First-principles data

HISS run on hexagonal close-packed Zn, initial space group Cmcm finished: density of states N(E) averaged over approximately EF ± 0.2 eV = 0.151 states/eV per atom, average electron speed at the Fermi level = 16.88 10⁵ m/s, energy relative to hcp = 0.00 meV atom⁻¹
DFT (r2SCAN) run on monoclinic Ba₂CN₂BrCl in Cm finished: ΔEf = -1.78 eV per atom